crystal  space group  case  theory  remark  result
MoTi2C2  #12  (101) slab, MoTi2C2-terminated, with MoTi2C2 beneath  DFT-r2SCAN  -  change in distance of the outermost Mo atoms from the slab midplane on relaxation -0.16 Å; change in distance of the outermost C atoms from the slab midplane on relaxation 0.12 Å
Ir3NiTi4  #139  (001) slab, terminated by a half layer of Ir, with 2 Ti, NiIr, 2 Ti, 2 Ir and 2 Ti beneath  DFT-r2SCAN  -  change in distance of the outermost Ir atoms from the slab midplane on relaxation -0.38 Å
stannite ZnCu2SiS4  #121  Zn-site vacancy (VZn)  r2SCAN with HSE06 band edges  further charges may be stable  number of unpaired electrons in the 0 charge state 2; number of unpaired electrons in the -2 charge state 0.00
delafossite ScCuO2  #166  (01-12) slab, O-terminated, with CuSc beneath  DFT-r2SCAN  -  theoretical forbidden gap width at the crystal surface 2.47 eV
Pb5O4(SO4)  P21/c  interstitial O  r2SCAN with HSE06 band edges  further charges may be stable  (2+/0) transition level above the valence band 0.71 eV; (2+/0) transition level below the conduction band 2.73 eV; (0/-) acceptor level above the valence band 1.51 eV; (0/-) acceptor level below the conduction band 1.94 eV; (-/2-) double acceptor level above the valence band 1.62 eV; (-/2-) double acceptor level below the conduction band 1.83 eV
α-Al2O3  -  Ga-Ca pair (GaAl–CaAl)  DFT-r2SCAN  some electrons of Ca_Al–Ga_Al(-3) may be the host's own  (-/3-) transition level above the valence band 7.02 eV
InRbCs2P2  #72  small electron polaron  r2SCAN+rVV10  no self-trapped carrier was found  polaron self-trapping energy 0.00 eV
Mg2Ge3O8  #12  substitutional Sb on the Ge site (SbGe), site multiplicity 4, Wyckoff letter h, frac. coords 0 0.26 0.5  r2SCAN with HSE06 band edges  -  number of unpaired electrons in the +1 charge state 0.00; number of unpaired electrons in the 0 charge state 1; number of unpaired electrons in the -1 charge state 0.00
Sr2ScGaS5  Cmc21  Sr vacancy, site 4a at 0 0.12 0, in the growth that favours it most  r2SCAN with HSE06 band edges  further charges may be stable  formation energy for EF in the middle of the band gap 1.23 eV
MgSrSbF  #129  (101) slab, Sb-terminated, with MgF beneath  DFT-r2SCAN  -  surface energy per unit area 0.7 J/m2
kyawthuite (BiSbO4)  #15  Bi-site vacancy (VBi)  r2SCAN with HSE06 band edges  further charges may be stable  number of unpaired electrons in the +3 charge state 0.00; number of unpaired electrons in the +2 charge state 1; number of unpaired electrons in the +1 charge state 0.00; number of unpaired electrons in the -1 charge state 0.00; number of unpaired electrons in the -3 charge state 0.00
Li2O2  #189  substitutional C on the O site (CO), 4h site at (1/3, 2/3, 0.19), chemical potentials set by the decomposition phases  r2SCAN with HSE06 band edges  further charges may be stable  defect formation energy at the valence band maximum (q = 0) 6.38 eV; defect formation energy at the valence band maximum (q = -1) 7.70 eV; defect formation energy at the valence band maximum (q = -2) 9.95 eV
BiBa2O4  #1  substitutional F on the O site (FO), Wyck. 1a, frac. coords. 0.63 0.63 0.18, most defect-favoring growth limit  r2SCAN with HSE06 band edges  further charges may be stable  defect formation energy at the valence band maximum (q = +1) 0.23 eV; defect formation energy at the valence band maximum (q = -1) 1.48 eV
WIn6O12  #148  substitutional N on the O site (NO), at (0.02, 0.18, 0.88), Wyckoff 18f, defect E_form minimized over allowed chemical potentials  r2SCAN with HSE06 band edges  -  defect formation energy at the valence band maximum (q = +3) -2.08 eV; defect formation energy at the valence band maximum (q = +2) -0.65 eV; defect formation energy at the valence band maximum (q = 0) 3.46 eV; defect formation energy at the valence band maximum (q = -1) 5.19 eV
BaNbRhAs2  I-4m2  (001) surface, ending in half a plane of Ba over As  DFT-r2SCAN  -  surface energy per unit area 0.6 J/m2
MoNbS4  #35  -  r2SCAN+rVV10  -  energy of exfoliation 22.7 meV/Å^2; exfoliation energy per atom 70 meV per atom; E_exf (lower-energy stacking) 24.7 meV/Å^2; ionization potential (IP) of the isolated layer 6.31 eV
SrLaMgTaO6  Pc  Li on Mg's site  DFT-HSE06  -  (2+/+) double donor level above the valence band 0.84 eV; (2+/+) double donor level below the conduction band 4.96 eV; (+/-) transition level above the valence band 0.96 eV; (+/-) transition level below the conduction band 4.84 eV
BaGa2Ge2O8  P21/c  K on Ba's site, in the growth that favours it most  r2SCAN with HSE06 band edges  further charges may be stable  formation energy for EF in the middle of the band gap 0.94 eV
Ru2Bi4O11  #2  -  DFT-r2SCAN  -  theoretical min. direct gap 0.43 eV; theoretical electronic band gap Eg with SOC included 0.37 eV
CdSO4·H2O  #14  substitutional Cl on the O site (ClO), 4e (0.28, 0.1, 0.23)  DD-RSH-CAM  -  (+/-) transition level above the valence band 5.64 eV; (+/-) transition level below the conduction band 2.68 eV
norsethite BaMgC2O6  #167  O-site vacancy (VO)  r2SCAN with HSE06 band edges  -  (2+/0) transition level above the valence band 2.68 eV; (2+/0) transition level below the conduction band 3.60 eV; (0/-) acceptor level above the valence band 5.29 eV; (0/-) acceptor level below the conduction band 0.99 eV; (-/2-) double acceptor level above the valence band 6.20 eV; (-/2-) double acceptor level below the conduction band 0.08 eV
Gd3La5O12  #1  (010) slab, GdO3-terminated, with La beneath, from the bulk band edges  DFT-HSE06  -  electron affinity (EA) 0.1 eV
MnMgCaF6  #163  (10-12) slab, F-terminated, with F and F beneath, from the bulk band edges  r2SCAN+U  -  electron affinity (EA) 2.2 eV
Mo2ScCsO8  #164  Mo antisite on the Sc site (MoSc)  DFT-HSE06  further charges may be stable  (3+/2+) triple donor level above the valence band 1.17 eV; (3+/2+) triple donor level below the conduction band 4.03 eV; (2+/+) double donor level above the valence band 2.10 eV; (2+/+) double donor level below the conduction band 3.11 eV; (+/0) donor level above the valence band 3.10 eV; (+/0) donor level below the conduction band 2.10 eV
ZnBeSe2  Cm  (11-3) surface, ending in ZnBeSe over Se, from the bulk band edges  DFT-r2SCAN  -  electron affinity (EA) 2.9 eV
CuAg2AsO4  #1  substitutional N on the O site (NO), Wyck. 1a, frac. coords. 0.09 0.26 0.26, most defect-favoring growth limit  r2SCAN with HSE06 band edges  -  defect formation energy at the valence band maximum (q = -1) 4.02 eV
Nb0.238Mo0.762Si2  #180  random mixed crystal  DFT-r2SCAN  -  ⟨dNN(Mo–Si)⟩ 2.63 Å; ⟨dNN(Nb–Si)⟩ 2.65 Å
bixbyite In2O3  -  Li_i diffusion, +1 charge state  RPA+ on r2SCAN's orbitals  this method missed its lab check  3D migration barrier 0.46 eV
beta-FeSi2  -  substitutional Ga on the Si site (GaSi), 16g (0.13, 0.23, 0.45), in the defect's most favourable growth limit  r2SCAN with HSE06 band edges  -  defect formation energy at the valence band maximum (q = +1) 1.68 eV; defect formation energy at the valence band maximum (q = 0) 0.84 eV; defect formation energy at the valence band maximum (q = -1) 1.12 eV
MnPSe3  #148  (01-12) slab, terminated by a half layer of Se, with Mn, 2 Se and P beneath, from the bulk band edges  r2SCAN+rVV10  -  electron affinity (EA) 3.8 eV
Ca2Sb  #139  Ca-site vacancy (VCa), direct coordinates 0 0.5 0, Wyckoff symbol 4c  r2SCAN+rVV10 with HSE06 band edges  further charges may be stable  number of unpaired electrons in the 0 charge state 2
In3SbTe2  #71  (001) slab, terminated by a half layer of InSb, with In beneath  r2SCAN+rVV10  -  direction-averaged surface stress (tensile positive) 0.2 N/m